First-principles data

formula  symmetry  system  method  remark  result
tetragonal Cs2NaNbOF5  I4mm, no. 107  -0.5% uniaxial strain along [110]  DFT (PBEsol)  -  average DOS within approximately ±0.2 eV of the Fermi level 0.538 states/eV per atom; E(ε) − E(0) 0.253 meV per atom; uniaxial stress (tension positive) -0.255 GPa
hexagonal PdSe2  P63/mmc, no. 194  -  optB88-vdW  -  average DOS within approximately ±0.2 eV of the Fermi level 0.551 states/eV per atom
Hf2WSe3Te3  P3m1  -  HSE03  -  average DOS within approximately ±0.2 eV of the Fermi level 0.178 states/eV per atom
orthorhombic IrRh2Co2Cu3  Fmmm, no. 69  -  DFT (PBEsol)  -  average DOS within approximately ±0.2 eV of the Fermi level 1.533 states/eV per atom; electron spin polarization in an energy window around EF -47.53 %; largest local spin magnetic moment μ_spin 1.546 μ_B
rhombohedral In4BN4As  R3m, no. 160  at 1 GPa  MVS  -  average DOS within approximately ±0.2 eV of the Fermi level 0.145 states/eV per atom
Zr2VN3  Immm  -  DFT (PBEsol)  -  average DOS within approximately ±0.2 eV of the Fermi level 0.499 states/eV per atom; electron spin polarization in an energy window around EF 23.85 %; largest local spin magnetic moment μ_spin 1.106 μ_B
orthorhombic TiPt3Li2  Cmmm, no. 65  -  r²SCAN+SOC  -  average DOS within approximately ±0.2 eV of the Fermi level 0.296 states/eV per atom
tetragonal Sc2OsAg  P4/mmm, no. 123  -  r2SCAN meta-GGA  -  average DOS within approximately ±0.2 eV of the Fermi level 0.439 states/eV per atom; average Fermi velocity 5.726 10⁵ m/s
tetragonal GdCoPb5  P4/mmm, no. 123  +2% biaxial strain in the (001) plane  DFT (PBEsol)  -  average DOS within approximately ±0.2 eV of the Fermi level 0.670 states/eV per atom; electron spin polarization in an energy window around EF -28.91 %; largest local spin magnetic moment μ_spin 6.924 μ_B; E(ε) − E(0) 5.302 meV per atom; average in-plane normal stress (+ tensile, − compressive) 1.686 GPa
tetragonal Y2Mn3CoGa4  P-4m2, no. 115  -  DFT (PBEsol)  not the ground state  average DOS within approximately ±0.2 eV of the Fermi level 0.804 states/eV per atom; electron spin polarization in an energy window around EF -33.73 %; largest local spin magnetic moment μ_spin 2.711 μ_B
Ta2NbMo3  R-3m  on the lattice of Hf2NbMo3  HSE06 hybrid DFT  -  average DOS within approximately ±0.2 eV of the Fermi level 0.478 states/eV per atom; G_VRH 72.46 GPa; VRH Young's modulus 192.6 GPa; single-crystal elastic constant C11 299.2 GPa; single-crystal elastic constant C12 148.9 GPa; single-crystal elastic constant C13 125.2 GPa
tetragonal Sc2ZrPd  P4/mmm, no. 123  +1% biaxial strain in the (001) plane  DFT (PBEsol)  doubtful: the average over energy may be far from the value at the Fermi level itself, and can even change the other way  average DOS within approximately ±0.2 eV of the Fermi level 1.097 states/eV per atom